With r2SCAN, we obtain for SrInSi in #12 an occupation n_5s per In atom of 1.2, an indium 5s band centre (filled states only, Fermi level at zero) of -6.06 eV, an occupation n_5p per In atom of 2.4, an indium 5p band centre (filled states only, Fermi level at zero) of -2.68 eV, an occupation n_3p per Si atom of 3.3 and a silicon 3p band centre (filled states only, Fermi level at zero) of -3.28 eV.

With r2SCAN+rVV10, we obtain for CsEu2I5 in #14 a width of the fully spin-polarized energy window below the VBM of 2.36 eV and an opposite-spin conduction band edge above the CBM of 0.43 eV.